Simulation summary

formula; system; functional; remark; result
180° domain wall on the (21-30) plane in wurtzite AlN; IDB* model, kink interval 2½ cells, step mechanism: kink motion, biaxial strain (in the plane perpendicular to the polarization axis): -1%; HSE06 on r2SCAN+rVV10 geometries; "not checked against measurements; small changes of the gap are unreliable"; "computed band gap Eg (of a single domain, on the supercell's k-mesh) 5.85 eV; computed band gap Eg (with the walls, on the supercell's k-mesh) 5.72 eV; VBM position relative to the single-domain VBM 0.11 eV; conduction band edge relative to a single domain's -0.02 eV"
rocksalt-structured AlN with 16.7% of its cation sites taken by Mg and 16.7% by Zr; fully relaxed, single Al32Mg8Zr8N48 SQS; r2SCAN meta-GGA; the same calculation in HSE06 missed its lab check; computed band gap Eg (counting any defect levels) 1.98 eV